Simulation summary

Within DLPNO-CCSD(T)/CBS//B3LYP-D4 plus ωB97M-V/SMD solvation, the aqueous cleavage of the Si-O bond of SiF3-OSiH3 (a cluster model of SiO2) by HF (4 further explicit waters, etchant at 1 mol/L, associative path) (remark: this method missed its lab check) is found to have a Gibbs energy of the product complex relative to the separated reactants (25 °C) of 5.0 kJ/mol.
Within LAK ΔSCF on r2SCAN geometries, an In atom (neighbours O at 2.14, 2.21, 2.21, 2.22, 2.22 and 2.46 Å; nearest metal Zn at 3.05 Å) in In-Ga-Zn oxide (amorphous, 5:1:3 metal atomic ratio) (defect-free, quenched sample 5) (remark: not checked against measurements; a learned potential made the glass) is found to have a core-level In 3d binding-energy shift (relative to its element's mean in the defect-free film) of 0.16 eV.
interstitial carbon close to the interface of SiO₂ with the (112̄0) face of 4H-SiC (2.5 Å into the amorphous SiO2 from interface 2, bonded to 2 O + 1 Si at charge +2, bonded to 2 O + 1 Si at charge -2, Fermi level at the VBM of 4H-SiC, against graphite) was studied in HISS (remark: one site in one model; includes a wider rearrangement of the stack; the defect moves or rebonds away from this site; not checked against measurements), where its formation energy (charge +1) equals 1.94 eV.
Within r2SCAN+rVV10, a shorted capacitor of polar (Pca21) Hf0.5Zr0.5O2 (001) between Ta-ended TaN(111) electrodes (8 cation planes thick, ordered alloy, rock-salt TaN strained to fit the film, abrupt single-domain model, polarization counted from cubic fluorite, with 1/2 O added for each outermost cation at its top interface, polarized away from the top interface) (remark: not checked against measurements; an electrode reconstructed) is found to have an out-of-plane electric field in the film (negative if it opposes the polarization) of 6.2 MV/cm.
Within hybrid DFT (HSE06), a complex of substitutional C on the O site and substitutional Ga on the Zr site in monoclinic zirconia (charge +2, spin 1/2, on the O site with 3 Zr at a mean 2.09 Å, about C1 symmetry, nucleus: O with 1 Ga at 1.93 Å and 3 Zr at 2.14 to 2.29 Å, 3.07 Å from the atom with the most spin) is found to have an isotropic ¹⁷O hyperfine coupling a of -11.2 MHz, an axial ¹⁷O hyperfine coupling b (A∥ = a + 2b) of -2.35 MHz, a quadrupole coupling eQVzz/h of ¹⁷O of -2.66 MHz, a field-gradient asymmetry η of 0.05, a net spin on the atom (in its Voronoi cell) of 0.014 electrons and a net s spin on the atom (in its PAW sphere) of 0.001 electrons.
Within DFT (r2SCAN), Zn/W co-substituted Pca2₁ ZrO₂ (Zn on 6.25% of cation sites, W on 6.25% of cation sites) (stress-free, one quasi-random Zr28Zn2W2O64 cell, uniform polarization reversal with the polar and spacer layers swapping roles) (remark: not checked against measurements) is found to have an energy of the reversed state relative to the start, with the dopants left in place of 7.2 meV per formula unit and a spontaneous polarization (half the charge switched along c) of 47.5 μC/cm².
HI_ads on platinum (111) was studied in optB88-vdW//rev-vdW-DF2 (remark: the same calculation in rev-vdW-DF2 missed its lab check; some starts fell apart, so it may be short-lived), where its adsorption energy (negative if bound) equals -0.72 eV.
Within LAK on r2SCAN geometries, a Zn atom (bonded to 4 O; 3.95 Å from the defect) at interstitial H (charge +1; as a hydroxyl; nearest metals Zn at 2.3 Å, Zn at 2.4 Å, In at 2.6 Å, In at 2.8 Å and In at 2.9 Å) in amorphous indium-zinc oxide (1:3 In:Zn) (remark: such values missed their lab check; a learned potential made the glass) is found to have a quadrupole coupling C_Q of ⁶⁷Zn of 16.0 MHz.
Within r2SCAN-D4//ωB97X-D3(BJ), the exchange reaction VCl₄(g) + SiH(CH₃)₃(g) → VHCl₃(g) + SiCl(CH₃)₃(g) (remark: not checked against measurements) is found to have a reaction enthalpy at 298 K of 33.1 kJ/mol.
Within rev-vdW-DF2//r2SCAN+rVV10, the reaction Cl* + H* → HCl(g) (recombinative desorption) at the two atoms of one dimer (Ga-Cl and As-H) on otherwise clean GaAs(001) with the α variant of the centred 4×4 reconstruction (the dimer is the middle one of its block, 1.28 nm² cell) (remark: r2SCAN+rVV10 missed its lab check on barriers) is found to have an activation barrier of 0.96 eV, a reverse barrier (from the adsorbed products) of 0.29 eV and an overall barrier (largest rise from any state to a later one, desorption included) of 0.96 eV.
Within DFT (r2SCAN), a freestanding 1.91 nm (001) film of rhodium silicide (space group Pnma) (24 atomic layers, both faces Si-terminated and cut 0.93 Å above the next Rh layer, 300 K, current along [010], by projection on atomic spheres) is found to have a share of the ballistic conductance (layer 7 from the top, Rh) of 8.2 %, a share of the ballistic conductance (layer 8 from the top, Si) of 0.8 %, a share of the ballistic conductance (layer 9 from the top, Si) of 0.7 %, a share of the ballistic conductance (layer 10 from the top, Rh) of 5.9 %, a share of the ballistic conductance (layer 11 from the top, Rh) of 5.9 % and a share of the ballistic conductance (layer 12 from the top, Si) of 0.5 %.
A Zn atom (bonded to 4 O; 3.77 Å from the defect) at an O vacancy holding two H (charge 0; as two H on metals; the missing O was bonded to 4 Zn; nearest metals Zn at 1.6 Å, Zn at 1.8 Å, Zn at 2.3 Å, Zn at 2.6 Å and Zn at 3.4 Å) in amorphous gallium-zinc oxide (1:2 Ga:Zn) was studied in DFT (r2SCAN) (remark: not checked against measurements; a learned potential made the glass; with the core hole its sign may differ), where its initial-state Zn 1s binding-energy shift (relative to its element's mean in the defect-free film) equals 0.22 eV and its initial-state Zn 1s binding-energy shift (relative to the same atom without the defect) equals -0.04 eV.
The reaction Pd(C2H5)* + Cl* → Pd vacancy + PdCl(C2H5)(g) at a top Pd atom (originally bonded to 4 Cl) on α-PdCl₂(110) (1.55 nm² cell) was studied in r2SCAN+rVV10 (remark: not checked against measurements), where its desorption energy of the etch product equals 3.58 eV.
Within hybrid DFT (HSE06), substitutional vanadium on the Si site in β-silicon nitride (space group P6₃/m) (charge -2, spin 3/2, about Cs symmetry, nucleus: Si with 4 N at 1.63 to 1.76 Å, 2.95 Å from the atom with the most spin, mean of 2 alike) (remark: the isotropic part lacks core polarization) is found to have an isotropic ²⁹Si hyperfine coupling a of -7.25 MHz and an axial ²⁹Si hyperfine coupling b (A∥ = a + 2b) of 0.65 MHz.
An O atom (bonded to 1 Ga and 3 Zn at 1.89 to 2.09 Å) in amorphous Ga-Zn oxide (Ga:Zn = 1:5) (defect-free, quenched sample 4) was studied in r2SCAN with semicore states (remark: such values missed their lab check; a learned potential made the glass), where its quadrupole coupling C_Q of ¹⁷O equals -0.91 MHz.
Within HSE06 on r2SCAN geometries, an O atom (bonded to 2 In and 2 Ga; to 2 In and 1 Ga without the defect; 3.05 Å from the defect) at an O vacancy with two H 2.2 and 4.7 Å away (charge +2; as one H on metal and a hydroxyl; the missing O was bonded to 2 In, 1 Ga and 1 Zn; the metals nearest to the vacant site are Zn at 2.0 Å, Ga at 2.1 Å, In at 2.5 Å, In at 2.9 Å and Ga at 3.2 Å) in In-Ga-Zn oxide (amorphous, 1:2:1 metal atomic ratio) (remark: such values missed their lab check; a learned potential made the glass) is found to have a quadrupole coupling C_Q of ¹⁷O of -3.58 MHz.
Sn migration by the vacancy mechanism in CaF2 (space group Fm-3m) (path: the lowest for long-range travel, on Ca's site, paired with a vacancy of Ca, charge 0) was studied in DFT (r2SCAN) (remark: not checked against measurements), where its migration barrier equals 1.93 eV.
Within r2SCAN+rVV10//rev-vdW-DF2, the surface reaction SiCl₃OCH(CH₃)₂_ads → SiCl₂OCH(CH₃)₂_ads + Cl_ads on Ti₅Si₃(0001), Si/Ti termination (remark: the same calculation in rev-vdW-DF2 missed its lab check; run without spin, with rev-vdW-DF2's change with spin added; the program warned about an electronic state; an earlier saddle may be higher; further bonds break past the saddle) is found to have an activation barrier from the adsorbed reactant of 0.07 eV and an energy of the transition state relative to the gas-phase reactant of -2.47 eV.
Within r2SCAN-D4//ωB97X-D3(BJ), the bimolecular gas-phase insertion step SiHCl + WOF₄ → WO(SiHClF)F₃ (remark: the same calculation in ωB97M-V missed its lab check on transition metals' reaction enthalpies) is found to have a reaction enthalpy at 298 K of -199.5 kJ/mol.
Within HISS, F on O's site next to Li on Zn's site in InGaZnO4 (space group P2/m) (with its cations ordered, on the O site with 3 In + 1 Zn neighbours at a mean 2.12 Å, net spin 1 μB at charge +1 and 0 μB at charge 0, in a metastable form at charge +1) (remark: such values missed their lab check) is found to have a vertical emission energy if radiative (electron capture at charge +1) of 1.90 eV and a vertical photoionization energy (hole release from charge +1) of 2.15 eV.
The reaction O-H* + AlMeCl2 → O-AlCl2* + CH4 (first ligand exchange) on hydroxylated m-HfO₂(1̄11) surface with 2.3 nm⁻² terminal and 2.3 nm⁻² bridging OH (1.31 nm² cell) was studied in rev-vdW-DF2//r2SCAN+rVV10 (remark: r2SCAN+rVV10 missed its lab check on barriers; a barrierless path may exist), where its activation barrier (from the adsorbed state) equals 0.78 eV, its transition-state energy (relative to the separated reactants) equals -1.91 eV and its reverse barrier (from the adsorbed products) equals 1.44 eV.
Within rev-vdW-DF2 on r2SCAN+rVV10 geometries, isolated Zr atom on defective free-standing ML InSe (one V_Se, upper face) (remark: not checked against measurements; from below, a trap on the path costs more to leave; leaving the opening costs more) is found to have a barrier to pass through the sheet from where it lands (from above) of 0.66 eV and a barrier to pass through the sheet from where it lands (from below) of 0.85 eV.
Within r2SCAN ΔSCF, a complex of substitutional In on the Ga site and interstitial Ga in gallium nitride (charge +1, atom: In with 4 N at 2.10 to 2.16 Å, part of the defect) (remark: such values missed their lab check, which had only other elements) is found to have a core-level In 3d binding-energy shift (relative to In on Ga's site at charge 0) of 0.56 eV, an initial-state part of the In 3d shift (relative to In on Ga's site at charge 0) of 0.62 eV and a final-state (screening) part of the In 3d shift (relative to In on Ga's site at charge 0) of -0.06 eV.
Within r2SCAN+rVV10, the etch step *YBr + HBr(g) → *YBr-Br + H (on 1 O) (HBr splitting its H-Br bond; once the site has reacted with 1 HBr) on bare bixbyite Y2O3(111) (1.94 nm² cell) (remark: not checked against measurements) is found to have a reaction energy (from the separated reactants to the product) of -1.70 eV.
Within LAK on r2SCAN geometries, an O atom (bonded to 1 In and 3 Zn; 3.84 Å from the defect) at an O vacancy (charge +2; the missing O was bonded to 1 In and 3 Zn; nearest metals In at 1.9 Å, Zn at 2.2 Å, Zn at 2.6 Å, Zn at 3.0 Å and Zn at 3.3 Å) in amorphous indium-zinc oxide (1:1 In:Zn) (remark: such values missed their lab check; a learned potential made the glass; includes a lasting rearrangement of the glass; the sign means little, as η is near 1) is found to have a quadrupole coupling C_Q of ¹⁷O of 2.97 MHz.
Within transition-state theory on rev-vdW-DF2//r2SCAN+rVV10, the reaction O-GeCl3* + H2O → O-GeCl2(OH)* + HCl (co-reactant's ligand exchange; following O-H* + GeCl4 → O-GeCl3* + HCl; the grafted Ge is bonded to one O of the surface) on low-cristobalite SiO₂(101) carrying 4.9 single (Q³) SiOH groups per 100 Å² (1.63 nm² cell) (remark: r2SCAN+rVV10 missed its lab check on barriers) is found to have a log10 of the rate constant of crossing the barrier in s⁻¹ (from the adsorbed state, 300 °C) of 4.9 and a log10 of the rate constant of crossing the barrier in s⁻¹ (from the adsorbed state, 400 °C) of 5.7.
A complex of substitutional Hf on the Al site and H in an interstitial position in θ-alumina (space group C2/m) (charge -2, Cs symmetry, atom: the defect's H, with 2 Al, 1 Hf and 1 O as neighbours) was studied in DFT (r2SCAN), where its single-atom (Einstein) wavenumber (stiffest axis, with all other atoms held) equals 1680 cm-1, its single-atom (Einstein) wavenumber (middle axis, with all other atoms held) equals 1477 cm-1 and its single-atom (Einstein) wavenumber (softest axis, with all other atoms held) equals 1266 cm-1.
Within DFT (LDA), beryllium- and hafnium-codoped wurtzite GaN, with 16.7% and 16.7% of cation sites occupied, respectively (stress-free, one quasi-random Ga32Be8Hf8N48 cell, single domain) (remark: not checked against measurements) is found to have an elastic constant C11 of 310 GPa, an elastic constant C12 of 140 GPa, an elastic constant C13 of 127 GPa, an elastic constant C33 of 285 GPa and an elastic constant C44 of 86 GPa.
Within r2SCAN+rVV10, Tb-doped antipolar orthorhombic Pbca Hf₀.₅Zr₀.₅O₂ with 12.5% Tb on the cation sites and 3.12% charge-compensating O vacancies on the O sites (stress-free, one quasi-random Hf14Zr14Tb4O62 cell) (remark: not checked against measurements) is found to have an energy relative to the polar Pca21 phase of -1.8 meV per formula unit.
Within LAK ΔSCF on r2SCAN geometries, an O atom (neighbours Ga at 1.84 Å (which has 4 O), Ga at 1.89 Å (4 O), Ga at 2.15 Å (3 O); 3.27 Å from the defect) at an O vacancy holding one H (charge -1; as H on metal; the missing O was bonded to 1 In and 2 Ga; nearest metals In at 1.7 Å, Ga at 1.9 Å, Ga at 1.9 Å, Ga at 3.2 Å and Ga at 3.6 Å) in In-Ga-Zn oxide (amorphous, 1:4:1 metal atomic ratio) (remark: not checked against measurements; a learned potential made the glass; metals trap two of the electrons, and in HSE06 such forms are almost never as stable as charge +1; without the cell's charged background, about 0.2 eV higher per unit of positive charge) is found to have a core-level O 1s binding-energy shift (relative to its element's mean in the defect-free film) of 0.01 eV.
the reaction Al(Me-amd)Cl* → AlCl* + Me-amd* on Al/Ru-terminated RuAl(110) (Me-amd: N,N'-dimethylacetamidinate) was studied in rev-vdW-DF2, where its Al-N distance in the transition state (breaking bond) equals 2.47 Å, its magnitude of the transition state's imaginary frequency (rigid slab) equals 104 cm-1, its net Bader charge on the adsorbate in the transition state equals 0.17 e and its zero-point correction to the forward barrier equals -0.02 eV.
The reaction Al* + 3 F* + HCOOH(g) → Al vacancy + AlF2(HCOO)(g) + HF(g) at a top Al atom (originally bonded to 5 F) on α-AlF3(11-20) (1.39 nm² cell) was studied in rev-vdW-DF2//r2SCAN+rVV10 (remark: r2SCAN+rVV10 missed its lab check on which materials etch), where its overall reaction energy per atom removed equals 3.26 eV.